Simulation summary

crystal & space group & system & method & result \\
\hline
tetragonal SrAu2ZnSn & I-4m2 & (100)-oriented surface, thickness t = 6.6 Å & DFT-PBEsol & work function 3.85 eV \\
Ba4PtP & - & film with its surfaces parallel to the (001) planes, ~10 Å thick, indexed on the ordered crystal's axes, outermost Pt replaced by Pd & DFT (r2SCAN) & average DOS within approximately ±0.2 eV of the Fermi level 0.832 states/eV per atom \\